DFT results

Formula, Symmetry, System, Theory, Remark, ΔHf [eV/atom], experiment
RuCo3, P-6m2, -, r2SCAN meta-GGA, doubtful: it includes the strain energy of another functional's geometry, 0.14, -
Ta6AlSiC4, P-6m2, -, PW91, doubtful: it includes the strain energy of another functional's geometry, -0.61, -
BSbO4, I-4, -, WC, -, -1.66, -
La2MnSi3, P6/mmm, -, DFT (PBE), -, -0.63, -
ZrCo2NiGe4, Pm, -, DFT (PBEsol), -, -0.29, -
Y4PSe3, Pm-3m, -, SevenNet-l3i5 (machine-learned potential), -, -1.78, -
GeSb2Te4, -, two-dimensional structure, vdW-DF-cx, -, -0.06, -
Sc3In2Ga3, P-6m2, -, r2SCAN meta-GGA, doubtful: it includes the strain energy of another functional's geometry, -0.33, -
InGaAsSb, R3m, -, DFT (PBE), -, -0.14, -
LuSBr, Pmmn, -, PET-OMat-S (machine-learned potential), doubtful: it includes the strain energy of another functional's geometry, -2.07, -
Mg3Ti2O7, Cmc21, -, DFT (PBEsol), -, -2.97, -
Pb4SnTe5, I4/mmm, -, PET-OMAD-S (machine-learned potential), -, -0.36, -
NaAg4Br5, C2/m, -, MACE-MPA-0 (machine-learned potential), -, -0.70, -
TiWO5, C2, -, DFT (PBEsol), -, -2.56, -
Li2InGa2As, P3m1, -, DFT (PBEsol), -, -0.25, -
KLaHf2O6, C2/m, -, DFT (PBE), -, -3.12, -
PbTe, P63/mmc, -, rSCAN, doubtful: it includes the strain energy of another functional's geometry, -0.36, "PbTe (Fm-3m): formation enthalpy = -16.4 kcal/mol, or -0.356 eV/atom (298 K)"
CuV2O6, C2/m, -, DFT (PBE), -, -1.93, -
SnGeSi2O8, Pm, -, DFT-LDA, doubtful: it includes the strain energy of another functional's geometry, -2.46, -
Sn3SSe2, P-3m1, -, DFT-LDA, -, -0.41, -
SrFeOS, Pmmm, -, DFT (PBE), -, -1.30, -
RuCoIrSi6, P3m1, -, PET-OMat-S (machine-learned potential), -, -0.40, -
Re4Ag, I4/mmm, -, DFT (PBEsol), -, 0.35, -
WReO6, P4/mmm, -, DFT (PBEsol), doubtful, -1.92, -
Ga7P4As3, R3, -, PET-MAD-S 1.6 (machine-learned potential), -, -0.48, -
Cu2CdSnO4, P-3m1, -, MACE-MPA-0 (machine-learned potential), doubtful: it includes the strain energy of another functional's geometry, -0.83, -
LaScB6C6, R3m, -, rev-vdW-DF2, doubtful: it includes the strain energy of another functional's geometry, -0.06, -
Mg2SnCdS4, P4/mmm, -, r2SCAN meta-GGA, doubtful: it includes the strain energy of another functional's geometry, -1.03, -
AgScSe2, R-3m, -, DFT (PBE), -, -1.04, -
VSnO4, Cmmm, -, DFT (PBEsol), -, -2.05, -
ordered Hf0.25Zr0.75S2, C222, -, r2SCAN meta-GGA, -, -1.71, -
ordered W0.375Mo0.625N, C2/m, -, PW91, doubtful: it includes the strain energy of another functional's geometry, -0.37, -